Computed values

With DFT (PBEsol), we obtain for CaAuAs (P-6m2, No. 187) a density of states within about 0.2 eV of the Fermi level of 0.293 states/eV per atom, a mean Fermi velocity of 4.609 10⁵ m/s and an energy relative to the P63mc structure of 37.58 meV/atom.
With BLYP, we obtain for Mo2RuNi (Cmmm, No. 65) a density of states within about 0.2 eV of the Fermi level of 0.833 states/eV per atom, a mean Fermi velocity of 4.000 10⁵ m/s and an energy relative to the P4/mmm structure of 43.03 meV/atom.
With DFT (r2SCAN), we obtain for Ti3Zn2Al (P4/mmm, No. 123) a density of states within about 0.2 eV of the Fermi level of 0.934 states/eV per atom, a Drude plasma energy (mean over directions) of 4.046 eV, a Drude plasma energy (in the basal plane) of 4.397 eV, a Drude plasma energy (along c) of 3.232 eV, a resistivity times mean free path, ρλ (mean over directions) of 10.40 10⁻¹⁶ Ω m² and a resistivity times mean free path, ρλ (in the basal plane) of 8.471 10⁻¹⁶ Ω m².
Calculations on TiTaInC (P-6m2, No. 187) with DFT (r2SCAN) yield a density of states within about 0.2 eV of the Fermi level of 0.323 states/eV per atom.
With DFT (r2SCAN), we obtain for Sr2Ag (Pnnm) (at 2 GPa) a density of states within about 0.2 eV of the Fermi level of 0.689 states/eV per atom.
Calculations on TaIr5 (Cmmm) (+0.75% biaxial strain in the (001) plane) with DFT (r2SCAN) yield a density of states within about 0.2 eV of the Fermi level of 0.568 states/eV per atom, an energy relative to the unstrained cell of 3.330 meV/atom and a mean in-plane stress, positive in tension of 4.618 GPa.
Calculations on Ti5W (P4/mmm, No. 123) with r²SCAN+SOC yield a density of states within about 0.2 eV of the Fermi level of 1.812 states/eV per atom.
Calculations on WNi6Sn (P4/mmm, No. 123) with hybrid DFT (HSE06) yield a density of states within about 0.2 eV of the Fermi level of 0.550 states/eV per atom, a shear modulus (Hill average) of 50.75 GPa, a Young's modulus (Hill average) of 140.8 GPa, an elastic constant C11 of 296.4 GPa, an elastic constant C12 of 170.8 GPa and an elastic constant C13 of 167.1 GPa.